Calculations on ilmenite NaSbO3 in R-3 with r2SCAN+rVV10 yield a heat of formation of -1.84 eV atom⁻¹.

With DFT (r2SCAN), we obtain for hexagonal CaScHf2N4 in P63/mmc a heat of formation of -1.96 eV atom⁻¹.